[r²SCAN] LiPmSe2 in #166: effective mass of electrons = 0.44 m_e
[r2SCAN+U] CoO6Pt3 in #65: effective mass of electrons = 2.20 m_e